Simulation summary

Task: estimate the MACE-MPA-0 (machine-learned potential) result for Ti$_6$Ga$_2$As [P$\bar{6}$2m, No. 189].
Answer: elastic stiffness constant C$_{44}$ 74.91 GPa and ν (Hill average) 0.308

Task: estimate the PET-OMat-S (machine-learned potential) result for V$_4$Cr$_2$Mn$_3$ [P$\bar{3}$m1, No. 164].
Answer: elastic stiffness constant C$_{44}$ 119.7 GPa, ν (Hill average) 0.298, longitudinal sound speed in the polycrystalline material 6.854 km s⁻¹, shear sound speed (polycrystalline) 3.676 km s⁻¹ and Debye temperature Θ$_D$ from the average sound velocity 534.9 K

Task: estimate the PET-MAD-S 1.6 (machine-learned potential) result for VMo$_3$Ga$_2$C$_2$ [P3m1, No. 156].
Answer: elastic stiffness constant C$_{44}$ 109.5 GPa, ν (Hill average) 0.288, longitudinal sound speed in the polycrystalline material 5.932 km s⁻¹, shear sound speed (polycrystalline) 3.237 km s⁻¹ and Debye temperature Θ$_D$ from the average sound velocity 458.2 K

Task: estimate the HSE06 result for hexagonal La2O3 [P-3m1].
Answer: elastic stiffness constant C$_{44}$ 62.76 GPa, ν (Hill average) 0.348, longitudinal sound speed in the polycrystalline material 5.186 km s⁻¹, shear sound speed (polycrystalline) 2.503 km s⁻¹ and Debye temperature Θ$_D$ from the average sound velocity 330.1 K
In experiments on it, the Debye temperature is 433 K.

Q: What does SevenNet-0 (machine-learned potential) give for MoAl$_4$ [I4/m, No. 87] (remark: doubtful: it relaxed to a cell whose proportions differ from the given one's by over 8%)?
A: The elastic stiffness constant C$_{44}$ is 10.42 GPa, the ν (Hill average) is 0.441, the longitudinal sound speed in the polycrystalline material is 5.497 km s⁻¹, the shear sound speed (polycrystalline) is 1.790 km s⁻¹ and the Debye temperature Θ$_D$ from the average sound velocity is 244.1 K.

Q: What does PET-OMAD-S (machine-learned potential) give for Ca$_3$AgIn$_2$ [P4/mmm, No. 123]?
A: The elastic stiffness constant C$_{44}$ is 31.37 GPa, the ν (Hill average) is 0.293, the longitudinal sound speed in the polycrystalline material is 3.586 km s⁻¹, the shear sound speed (polycrystalline) is 1.942 km s⁻¹ and the Debye temperature Θ$_D$ from the average sound velocity is 216.9 K.

Task: estimate the r2SCAN result for ScFeCo$_2$C [P4/mmm, No. 123].
Answer: elastic stiffness constant C$_{44}$ 41.84 GPa and max. atomic spin moment m$_s$ 1.108 Bohr magnetons

Q: What does PET-OMat-S (machine-learned potential) give for Ta$_4$AuC$_2$As [P$\bar{6}$m2, No. 187]?
A: The elastic stiffness constant C$_{44}$ is 108.8 GPa, the ν (Hill average) is 0.295, the longitudinal sound speed in the polycrystalline material is 4.831 km s⁻¹, the shear sound speed (polycrystalline) is 2.604 km s⁻¹ and the Debye temperature Θ$_D$ from the average sound velocity is 353.4 K.